Computed values

Bi₃Sr₂ (Pnna) | r²SCAN+rVV10 | ε2 at 0.5 eV excluding the intraband (Drude) term 26 | ε2 at 0.75 eV excluding the intraband (Drude) term 19 | ε2 at 1 eV excluding the intraband (Drude) term 18 | ε2 at 1.25 eV excluding the intraband (Drude) term 18 | ε2 at 1.5 eV excluding the intraband (Drude) term 21 | ε2 at 2 eV excluding the intraband (Drude) term 15
YRh3Si2 (P6/mmm) | DFT (r2SCAN) | ε2 at 0.5 eV excluding the intraband (Drude) term 36 | ε2 at 0.75 eV excluding the intraband (Drude) term 39 | ε2 at 1 eV excluding the intraband (Drude) term 35 | ε2 at 1.25 eV excluding the intraband (Drude) term 22 | ε2 at 1.5 eV excluding the intraband (Drude) term 18 | ε2 at 2 eV excluding the intraband (Drude) term 18